We ran PBEsol on NiAg (space group R-3m) (remark: doubtful) and found that its N(E) within ~0.2 eV of E_F is 0.997 states/eV per atom and its spin polarization ratio near the Fermi energy is -38.19 %. We ran RPBE on CoRu (space group Pm-3m) and found that its N(E) within ~0.2 eV of E_F is 1.963 states/eV per atom, its Fermi velocity averaged over the Fermi surface is 2.986 10⁵ m/s, its spin polarization ratio near the Fermi energy is -33.30 % and its largest single-site spin moment (m_max) is 1.631 μ_B. We ran PW91 on body-centered cubic Ag and found that its N(E) within ~0.2 eV of E_F is 0.287 states/eV per atom, its Fermi velocity averaged over the Fermi surface is 13.71 10⁵ m/s, its elastic modulus C11 is 84.94 GPa, its elastic modulus C12 is 93.95 GPa and its elastic modulus C44 is 52.52 GPa. We ran optB88-vdW on TiWGe (space group P-62m) and found that its N(E) within ~0.2 eV of E_F is 0.872 states/eV per atom. When L12 TaCo3 (space group Pm-3m) is calculated with PBEsol, the N(E) within ~0.2 eV of E_F is 1.030 states/eV per atom and the Fermi velocity averaged over the Fermi surface is 2.469 10⁵ m/s. When BaReO3 (space group Pm-3m) (+1.5% biaxial strain in the (111) plane) is calculated with PBE+SOC, the N(E) within ~0.2 eV of E_F is 0.607 states/eV per atom. When PdSn4 (space group Ccce) (on the lattice of AuSn4) is calculated with PBE (remark: doubtful), the N(E) within ~0.2 eV of E_F is 0.457 states/eV per atom. When SbTaSe4 (space group P-6m2) is calculated with PBE+D3(BJ), the N(E) within ~0.2 eV of E_F is 0.635 states/eV per atom. When ThPb (space group Pm-3m) is calculated with PBEsol, the N(E) within ~0.2 eV of E_F is 1.693 states/eV per atom and the ΔE relative to I41/amd is 52.68 meV per atom. When InLiS (space group P4/mmm) is calculated with PBE, the N(E) within ~0.2 eV of E_F is 0.340 states/eV per atom, the Fermi velocity averaged over the Fermi surface is 6.270 10⁵ m/s, the arithmetic mean of the Voigt and Reuss shear moduli is 17.61 GPa, the Young's modulus E in the Hill approximation is 44.18 GPa, the elastic modulus C11 is 62.59 GPa and the elastic modulus C12 is 12.60 GPa. When EuGe2-type CaSi2 (space group P-3m1) is calculated with PBEsol, the N(E) within ~0.2 eV of E_F is 0.203 states/eV per atom. We ran r²SCAN+rVV10 on MoTaS4 (space group P-6m2) (at 1 GPa) and found that its N(E) within ~0.2 eV of E_F is 0.374 states/eV per atom.